DFT results

crystal  case  method  remark  segregation energy from the same sort of site in bulk NiAl (negative if bound) (most stable site) [eV]
substitutional Al on the Ni site at the Σ7(321)[$\bar{1}$11] symmetric tilt grain boundary in CsCl-type NiAl  with 1.09 solute atoms per square nanometre  DFT (PBEsol)  not checked against measurements  -0.94